Simulation summary

According to r²SCAN, Sr2Pd2Al3 [C2/m] has a main component Vzz of the EFG tensor at Sr of -9.53 ×10²¹ V/m², an EFG asymmetry parameter η at the Sr site of 0.60, a size of the Sr NMR quadrupolar coupling CQ of 70.3 MHz, a max. NQR freq. (Sr) of 11.4 MHz, a main component Vzz of the EFG tensor at Pd of 8.79 ×10²¹ V/m² and an EFG asymmetry parameter η at the Pd site of 0.64.

According to r²SCAN+rVV10, K4Au2SbP [Amm2] has an avg. Bader vol. (K) of 23.0 Å³, an avg. Bader vol. (Au) of 34.1 Å³, an avg. Bader vol. (Sb) of 46.0 Å³ and an avg. Bader vol. (P) of 36.4 Å³.

According to r²SCAN, Sr2Bi2O5 [Pnma] has a 6s orbital population per Bi atom (occupied states) of 1.5, a mean energy of the filled bismuth 6s states measured from the valence band edge of -8.21 eV, a 6p orbital population per Bi atom (occupied states) of 1.6, a mean energy of the filled bismuth 6p states measured from the valence band edge of -2.95 eV, a 2p orbital population per O atom (occupied states) of 5.1 and a mean energy of the filled oxygen 2p states measured from the valence band edge of -1.73 eV.

At the r²SCAN level, Ni5RhZn6 [Cmmm] shows a ħω_p of 4.97 eV, a root mean square (RMS) electron velocity on the Fermi surface of 5.50 ×10⁵ m/s, a λ × ρ0 of 12.5 ×10⁻¹⁶ Ω m², a plasma frequency along the direction where it is lowest of 4.88 eV, a max. plasma freq. of 5.03 eV and a figure of merit ρλ along the optimal transport axis of 11.5 ×10⁻¹⁶ Ω m².

At the r²SCAN + SOC level, Cs2KCd2Cl7 [I4/mmm] shows an energy separation of the spin-split valence bands of 0.00 meV, a k-linear spin-splitting coefficient of the valence band of 0.00 eV Å, a CB spin splitting of 0.00 meV and a CB spin-splitting coefficient α of 0.00 eV Å.

At the r²SCAN level, W2CoRh [I4/mmm] shows a C_abs/V of a small sphere in water (400–700 nm) of 9.0 μm²/μm³ and a C_abs/V of a small sphere in water (700–1350 nm) of 3.1 μm²/μm³.

At the r²SCAN level, HoCr2Al20 [Fd-3m] shows an average volume per atom of 16.0 A^3/atom.

At the r²SCAN level, BiPdO3 [P21/m] shows an electron effective mass along b of 1.1 mₑ, an electron effective mass along a direction 6° from [001] of 5.9 mₑ and an electron mass in a direction 6° away from the perpendicular to the b–c plane of 12 mₑ.